[PET-OMat-S (machine-learned potential)] NiAs-type zirconium monotelluride, substitutional iodine on the tellurium site (I_Te), 1/18 substitution: substitution energy = 1.15 eV
[DFT (r2SCAN)] ScVSi2S2 (P4mm): density of states within about 0.4 eV of the Fermi level = 0.408 states/eV per atom